DFT results

- AlCaLiF6 [P312, trigonal]: vdW-DF2 (remark: doubtful: it includes the strain energy of another functional's geometry) total-energy difference E − E(ordered P-31c) 1.337 meV per atom